First-principles data

compound; symmetry; case; observed; theory; remark; result
ordered AuIn0.5Al1.5; P-4m2; neutral Au-on-In antisite, relative to the pure elements, supercell of 24 atoms; -; rev-vdW-DF2; doubtful: it includes the strain energy of another functional's geometry; formation enthalpy 0.1 eV
KNaPH; P3m1; -; -; HSE; -; volume per atom 23 Å3/atom
AuCsS(100) slab; Cmcm; t_film = 10.4 Å; -; HSE; -; calculated band gap 2.7 eV
Cu3Co11; P-6m2; Au incorporated on the Cu sublattice (site 1 of 2), 16.7% Au doping; -; r²SCAN; -; "DOS near EF (about ±0.4 eV) 0.752 states/eV per atom; near-EF spin polarization -64.34 %; total spin moment per cell 39.04 μB; highest spin magnetic moment among all atomic sites 1.933 μB"
Sr3ZnPtO6; R-3c; Ga substituting for Zn, 1 in 4; -; GGA-PBEsol; -; "total spin moment per cell 1 μB; highest spin magnetic moment among all atomic sites 0.245 μB"
B2 RuTi; -; -; -; SOGGA; -; DOS near EF (about ±0.4 eV) 0.280 states/eV per atom
Cu3GeO4; Pmn21; (110) surface, 8.3 Å film; -; PBEsol+DMFT; -; calculated band gap 0.0 eV
ZnHfMg(100) slab; P4/nmm; t_film = 8.0 Å; -; r²SCAN; -; surface energy γ 1.5 J/m²
rhombohedral LaAlO3; R-3c; Rh substituting for Al, 1 in 8; -; r²SCAN; -; "a 5.411 Å; c-axis length 13.15 Å; ⟨dNN⟩ (dopant site, 6-fold coordination) 2.012 Å; volume change per atom 1.928 %"
InPd2Sr5; Fmmm; -; -; r²SCAN; -; DOS near EF (about ±0.4 eV) 0.505 states/eV per atom
VYGe(100) slab; P4/nmm; t_film = 7.7 Å; -; GGA-PBEsol; -; "DOS near EF (about ±0.2 eV) 0.841 states/eV per atom; highest spin magnetic moment among all atomic sites 0.000 μB"
Al2FeMn3B4; Cm; -; -; r²SCAN; doubtful; volume per atom 9 Å3/atom
InTi3; Pmmn; -; -; MS-PBEl; -; DOS near EF (about ±0.2 eV) 0.808 states/eV per atom
Zn2AgPt2(100) slab; P4/mbm; t_film = 3.7 Å; -; HSE; doubtful: the k-mesh, or the interpolation on it, may be too coarse; E_vac − EF 4.7 eV
IrBa2O4; I4/mmm; Cs incorporated on the Ba sublattice, 25% Cs doping; -; WC+SOC; -; DOS near EF (about ±0.4 eV) 0.512 states/eV per atom
Al4Ga2PdLa; P4/mmm; -; -; r²SCAN; doubtful: the k-mesh, or the interpolation on it, may be too coarse; "a 4.295 Å; c-axis length 8.186 Å"
Ti3Hf2Ge4(010) slab; P21/c; t_film = 10.3 Å; -; r²SCAN; -; "mean nearest-neighbor separation 2.597 Å; film thickness t from the outermost nuclear positions 9.119 Å; shortest nearest-neighbor distance 2.533 Å"
Al4Co3Mn(110) slab; P4/mmm; t_film = 10.0 Å; -; WC; -; "DOS near EF (about ±0.2 eV) 0.612 states/eV per atom; near-EF spin polarization -12.91 %; highest spin magnetic moment among all atomic sites 3.032 μB"
ScCu3Ga2; P63/mmc; (10-10) surface, 10.7 Å film; -; DFT-LDA; -; E_vac − EF 4.8 eV
Bi8Zn3La4; Fmm2; neutral La-on-Zn antisite (site 1 of 2), relative to the pure elements, supercell of 30 atoms; -; PET-OMAD-S (machine-learned potential); -; formation enthalpy 0.0 eV
Fe2UB6; Immm; -; -; r²SCAN; -; "DOS near EF (about ±0.4 eV) 0.531 states/eV per atom; near-EF spin polarization 32.41 %; highest spin magnetic moment among all atomic sites 1.747 μB"
Mo3V3Sb2; R32; -; -; HSE; doubtful: it includes the strain energy of another functional's geometry; formation energy -0.2 eV per atom
strontium trisulfide; P-421m; -; -; GGA-PBEsol; without LO-TO splitting; highest phonon wavenumber at q = 0 (without LO–TO splitting) 443 1/cm
MgCuP2O7; C2/c; -; -; HSE; -; highest spin magnetic moment among all atomic sites 0.805 μB
TlHgF6; P-1; sheet, 2-layer stack; -; DFT-LDA; doubtful: the average over energy may be far from the value at the Fermi level itself, and can even change the other way; DOS near EF (about ±0.2 eV) 0.583 states/eV per atom
Sr3Al2P4; C2/c; Ge substituting for P (site 1 of 2), 1 in 16; -; HSE; -; "calculated largest Eg near the Fermi energy 0.996 eV; calculated highest occupied to lowest unoccupied eigenvalue gap 0.649 eV; total spin moment per cell 1 μB; highest spin magnetic moment among all atomic sites 0.272 μB"
zinc-blende MgSe; F-43m; Cr substituting for Mg, 3.7% Cr; undoped MgSe (zincblende, F-43m): band gap = 4.0 eV; SCAN+rVV10; -; "calculated largest Eg near the Fermi energy 1.690 eV; calculated highest occupied to lowest unoccupied eigenvalue gap 0.000 eV"
ordered GaAs0.75Sb0.25; Pmm2; Sn incorporated on the As sublattice (site 1 of 2), 1/12 substitution; -; r²SCAN; doubtful; substitution energy 1.4 eV
InAg2Sr2(100) slab; C2/c; t_film = 10.3 Å; -; rev-vdW-DF2; doubtful: it includes the strain energy of another functional's geometry; surface energy γ 0.7 J/m²
Be4SbAsN6; Cm; -; -; GGA-PBEsol; -; "harmonic mean of the directional hole effective masses 0.650 m_e; G_Hill 131.8 GPa; E_Hill 319.1 GPa; largest normal-mode wavenumber at the simulation cell's Brillouin-zone center 790.6 1/cm; enthalpy of mixing ΔH_mix from the Cmc21 end members Be2SbN3 and Be2AsN3 7.927 meV/atom; Poisson's ratio (Voigt–Reuss–Hill average) 0.210"
InZr3; I4/mmm; neutral Zr monovacancy (site 1 of 2), 36-site supercell, μ_Zr at the Zr-rich limit; -; r²SCAN+D3(BJ)-ATM; doubtful: it includes the strain energy of another functional's geometry; formation enthalpy 2.5 eV
magnesium oxalate; P21/c; -; -; HSE; -; "calculated largest Eg near the Fermi energy 5.416 eV; calculated highest occupied to lowest unoccupied eigenvalue gap 5.416 eV"